Q: What does r2SCAN give for ScCuF6 (R-3m)?
A: The average electron effective mass is 1.01 m_e.

Task: estimate the LDA result for SnIn₂ZnO₆ (R3).
Answer: average electron effective mass 0.17 m_e

Task: estimate the r2SCAN+rVV10 result for C₄H₁₀F₄GeS₂ (P2₁/c) (at 6 GPa).
Answer: average electron effective mass 1.53 m_e

Q: What does HSE06 give for Ir₂SbAsS₂ (P2₁) (+2.25% shear strain between [100] and [010]) (remark: doubtful)?
A: The average electron effective mass is 0.49 m_e.

Q: What does LDA give for ordered Ga₀.₈₇₅Al₀.₁₂₅S (P3m1)?
A: The average electron effective mass is 0.61 m_e.

Task: estimate the LDA result for Al₅InP₆ (C222) (remark: doubtful).
Answer: average electron effective mass 0.33 m_e

Q: What does r2SCAN give for LiAcFeH6 (P3m1) (-1% uniaxial strain along [0001])?
A: The average electron effective mass is 0.96 m_e.

Task: estimate the HSE06 result for ordered Cd₀.₂₅Hg₀.₂₅Zn₀.₅S (Pm).
Answer: average electron effective mass 0.16 m_e

Task: estimate the HLE16 result for PdZrHfS₆ (P1) (-2% biaxial strain in the (010) plane) (remark: doubtful).
Answer: average electron effective mass 0.88 m_e

Q: What does rev-vdW-DF2 give for BiSe₂ (C2/m) (remark: doubtful)?
A: The average electron effective mass is 0.20 m_e.

Q: What does SOGGA give for Ba2SrTa2O8 (R-3m) (on the lattice of Ba2SrV2O8)?
A: The average electron effective mass is 0.42 m_e.

Q: What does HSE06+D3 give for CTe₂ (Pbcn) (+1.6% biaxial strain in the (001) plane, other dimensions held) (remark: doubtful)?
A: The average electron effective mass is 0.79 m_e.

Task: estimate the HSE06 result for ordered Rb₀.₅K₀.₅PbP (P3m1).
Answer: average electron effective mass 0.15 m_e

Q: What does PBEsol+D3 give for ordered Ba₀.₂₅Sr₀.₅Ca₀.₂₅S (Cmmm) (-3% biaxial strain in the (001) plane, other dimensions held) (remark: doubtful)?
A: The average electron effective mass is 0.36 m_e.

Task: estimate the PBEsol result for C6H28N6S6Si2 (P-1) (remark: doubtful).
Answer: average electron effective mass 2.12 m_e

Q: What does r2SCAN give for ordered Mg₀.₅Hg₀.₅S₀.₇₅Se₀.₂₅ (R3m)?
A: The average electron effective mass is 0.12 m_e.

Task: estimate the LAK result for BaLaPSe (R3m) (on the lattice of SrLaPSe).
Answer: average electron effective mass 0.38 m_e

Q: What does HSE06 give for TiMgBr₆ (R-3) (remark: doubtful)?
A: The average electron effective mass is 2.34 m_e.

Q: What does LDA give for Si₂₀H₄₆N₂O₂Zn₂ (P-1) (remark: doubtful)?
A: The average electron effective mass is 1.47 m_e.

Task: estimate the PBEsol result for BaAsO₃ (Fm-3m).
Answer: average electron effective mass 0.24 m_e

Task: estimate the r2SCAN result for GaAlSe₃ (Pmm2).
Answer: average electron effective mass 0.22 m_e

Task: estimate the LDA result for C₆H₁₄O₅ (C2) (at 6 GPa) (remark: doubtful).
Answer: average electron effective mass 2.78 m_e

Q: What does HLE16 give for CS2 (Cmce) (at 3 GPa)?
A: The average electron effective mass is 1.31 m_e.

Q: What does LDA give for ordered CdS₀.₅Se₀.₅ (P3m1)?
A: The average electron effective mass is 0.07 m_e.